{"formula": "CH₃N/NiSi(010) (Ni/Si-terminated, axis convention b < a < c)", "xc": "rev-vdW-DF2", "shortest N–Si bond length between adsorbate and surface [Å]": 1.82, "shortest N–Ni bond length between adsorbate and surface [Å]": 2.24, "internal C-H bond length of the adsorbate [Å]": 1.10, "internal C-N bond length of the adsorbate [Å]": 1.48}
{"formula": "SiIN(C(CH3)(NCH3))(CH3) adsorbed on Si-terminated IrSi(011) (axes b < a < c)", "xc": "rev-vdW-DF2", "shortest N–Si bond length between adsorbate and surface [Å]": 1.86, "shortest Si–Ir bond length between adsorbate and surface [Å]": 2.31, "maximum C–N bond distance in the adsorbate [Å]": 1.47, "length of the C–C bond in the adsorbed state [Å]": 1.50, "internal N-Si bond length of the adsorbate [Å]": 1.83, "internal Si-I bond length of the adsorbate [Å]": 2.53}
{"formula": "NMe3 adsorbed on bare Si(100), with buckled dimers (p(2×2))", "case": "coverage 0.85 per nm², intact", "xc": "r2SCAN+rVV10", "shortest bond from adsorbate N to surface Si [Å]": 1.98, "largest change in C–N bond distance upon adsorption [Å]": 0.039, "largest change in C–H bond distance upon adsorption [Å]": -0.014}
{"formula": "CH3N adsorbed on Si-terminated hexagonal MoSi2(10-11)", "xc": "rev-vdW-DF2", "shortest N–Si bond length between adsorbate and surface [Å]": 1.84, "shortest N–Mo bond length between adsorbate and surface [Å]": 2.24, "internal C-H bond length of the adsorbate [Å]": 1.10, "internal C-N bond length of the adsorbate [Å]": 1.48}
{"formula": "SiH₂N(CH₃)₂ adsorbed on Si-terminated PtSi(011) (axes b < a < c)", "xc": "rev-vdW-DF2", "shortest N–Si bond length between adsorbate and surface [Å]": 1.91, "shortest Si–Pt bond length between adsorbate and surface [Å]": 2.38, "shortest bond between an Si atom of the adsorbate and an Si atom of the surface [Å]": 2.84, "maximum C–N bond distance in the adsorbate [Å]": 1.50, "internal N-Si bond length of the adsorbate [Å]": 1.93, "maximum Si–H bond distance in the adsorbate [Å]": 1.50}
{"formula": "SiF2N(CH3)2 adsorbed on Si-terminated tetragonal WSi2(112)", "xc": "rev-vdW-DF2", "shortest N–Si bond length between adsorbate and surface [Å]": 1.93, "shortest Si–W bond length between adsorbate and surface [Å]": 2.49, "shortest bond between an Si atom of the adsorbate and an Si atom of the surface [Å]": 2.62, "internal C-N bond length of the adsorbate [Å]": 1.49, "internal N-Si bond length of the adsorbate [Å]": 1.90, "maximum Si–F bond distance in the adsorbate [Å]": 1.63}
{"formula": "NH3 adsorbed on Si-terminated NiSi2(111)", "xc": "rev-vdW-DF2", "shortest N–Si bond length between adsorbate and surface [Å]": 1.99, "internal N-H bond length of the adsorbate [Å]": 1.03}
{"formula": "SiI2N(C(CH3)(NCH3))(CH3) adsorbed on Ru/Si-terminated CsCl-type RuSi(110)", "xc": "rev-vdW-DF2", "shortest N–Si bond length between adsorbate and surface [Å]": 1.91, "shortest Si–Ru bond length between adsorbate and surface [Å]": 2.29, "shortest I–Ru bond length between adsorbate and surface [Å]": 2.80, "maximum C–N bond distance in the adsorbate [Å]": 1.47, "length of the C–C bond in the adsorbed state [Å]": 1.50, "internal N-Si bond length of the adsorbate [Å]": 1.85}